{"compound": "intermetallic Fe₅Rh₃", "space_group": "Im3̄m", "method": "DFT (r2SCAN)", "ΔE_f [eV atom⁻¹]": -0.21}
{"compound": "intermetallic WRu₇", "space_group": "P6̄m2", "method": "DFT (r2SCAN)", "ΔE_f [eV atom⁻¹]": -0.04}
{"compound": "intermetallic Mg₄PdPt", "space_group": "C2/m", "method": "DFT (r2SCAN)", "ΔE_f [eV atom⁻¹]": -0.59}
{"compound": "La4Rh8P9", "space_group": "Cmcm", "method": "DFT (r2SCAN)", "ΔE_f [eV atom⁻¹]": -1.22}
{"compound": "intermetallic Zr₂WPt", "space_group": "P4/mmm", "method": "DFT (r2SCAN)", "ΔE_f [eV atom⁻¹]": -0.51}
{"compound": "barium gold arsenide Ba₃AuAs", "space_group": "C2/m", "method": "r2SCAN+rVV10", "ΔE_f [eV atom⁻¹]": -0.92}
{"compound": "rubidium mercury fluoride Rb₅Hg₂F₁₂", "space_group": "C2/m", "method": "DFT (r2SCAN)", "ΔE_f [eV atom⁻¹]": -2.10}
{"compound": "intermetallic RhPt₂Zn₆", "space_group": "C2/m", "method": "DFT (r2SCAN)", "ΔE_f [eV atom⁻¹]": -0.44}
{"compound": "intermetallic Pd₅Pt₅Cu₂", "space_group": "C2/m", "method": "DFT (r2SCAN)", "ΔE_f [eV atom⁻¹]": -0.08}
{"compound": "TaCo5Ga4", "space_group": "P4/mmm", "method": "DFT (r2SCAN)", "ΔE_f [eV atom⁻¹]": -0.20}
{"compound": "Hf6Fe5Co", "space_group": "Immm", "method": "DFT (r2SCAN)", "ΔE_f [eV atom⁻¹]": -0.18}
{"compound": "Cs2AgAcCl6", "space_group": "Fm-3m", "method": "r2SCAN+rVV10", "ΔE_f [eV atom⁻¹]": -2.22}
{"compound": "CsOsTeO₆", "space_group": "Imma", "method": "DFT (r2SCAN)", "ΔE_f [eV atom⁻¹]": -1.34}
{"compound": "tantalum germanide TaGe", "space_group": "P2₁3", "method": "DFT (r2SCAN)", "ΔE_f [eV atom⁻¹]": -0.32}
{"compound": "vanadium iron silicide VFe₃Si₂", "space_group": "P3̄m1", "method": "DFT (r2SCAN)", "ΔE_f [eV atom⁻¹]": -0.32}
{"compound": "CsPaH₂Br₈", "space_group": "P1̄", "method": "r2SCAN+rVV10", "ΔE_f [eV atom⁻¹]": -1.27}
{"compound": "intermetallic Ta₂Cr₃Ga", "space_group": "R3̄m", "method": "DFT (r2SCAN)", "ΔE_f [eV atom⁻¹]": -0.07}
{"compound": "intermetallic DyPdSn", "space_group": "Pnma", "method": "DFT (r2SCAN)", "ΔE_f [eV atom⁻¹]": -0.99}
{"compound": "scandium indium nitride Sc₂InN", "space_group": "Cmcm", "method": "DFT (r2SCAN)", "ΔE_f [eV atom⁻¹]": -1.29}
{"compound": "lutetium magnesium iron oxide Lu₂MgFeO₆", "space_group": "P1̄", "method": "r2SCAN+U", "ΔE_f [eV atom⁻¹]": -2.91}
{"compound": "protactinium plutonium oxide PaPu₄O₁₀", "space_group": "I4/m", "method": "DFT (r2SCAN)", "ΔE_f [eV atom⁻¹]": -3.72}
{"compound": "Ag₂BeSiSe₄", "space_group": "I4̄", "method": "DFT (r2SCAN)", "ΔE_f [eV atom⁻¹]": -0.48}
{"compound": "rubidium tin arsenide RbSnAs", "space_group": "P6₃mc", "method": "r2SCAN+rVV10", "ΔE_f [eV atom⁻¹]": -0.49}
{"compound": "Li4US4", "space_group": "C2/m", "method": "DFT (r2SCAN)", "ΔE_f [eV atom⁻¹]": -1.61}